DFT results

| compound | space group | case | method | density of states within about 0.4 eV of the Fermi level [states/eV per atom] |
|---|---|---|---|---|
| ordered Hf$_{0.6}$Zr$_{0.4}$N | C2/m, No. 12 | Mo atom occupying a Hf lattice site (Mo$_{Hf}$) (site 2 of 2), 1 in every 9 substituted | PBE | 0.291 |